Task: estimate the r2SCAN+rVV10 shifted to the HSE06 gap result for Al5Sb3Po3 (Pmm2).
Answer: refractive index n along [100] at λ = 589 nm 3.46, index of refraction along b at a wavelength of 589 nm 3.71 and n (E ∥ c, λ = 589 nm) 3.76

Q: What does r2SCAN give for Ni2Zn (P-3m1)?
A: The ⟨q_Bader⟩(Ni) is -0.13 e and the ⟨q_Bader⟩(Zn) is 0.27 e.

Q: What does r2SCAN give for Y6SbP2S3 (C2/m)?
A: The C46 is -10.8 GPa.

Q: What does r2SCAN+rVV10 give for C28H26CuN4O6 (P-1)?
A: The Cu-site Vzz is -2.77 ×10²¹ V/m², the EFG asymmetry parameter η at the Cu site is 0.76, the absolute value of eQV_zz/h at the copper nucleus is 14.7 MHz and the highest ν_NQR(Cu) is 8.03 MHz.

Task: estimate the r2SCAN result for CaGe3Se4 (Pm).
Answer: average Bader volume of Ca 13.9 Å3, average Bader volume of Ge 20.2 Å3 and average Bader volume of Se 30.9 Å3

Task: estimate the r2SCAN result for PdZrF6 (R-3).
Answer: elastic shear modulus 16.1 GPa, Young modulus 33.1 GPa, Poisson's ratio 0.03, D_calc 4.20 g/cm³, bulk modulus B 8.0 GPa and universal anisotropy index A^U 7.0

Task: estimate the HSE06 result for Ti(SO4)2 (R3).
Answer: calculated minimum vertical gap between the valence and conduction bands 3.99 eV and calculated Eg (with SOC) 3.96 eV

Q: What does r2SCAN give for francisite-type YCu3O2(SeO3)2Cl?
A: The magnetization is 0.17 T.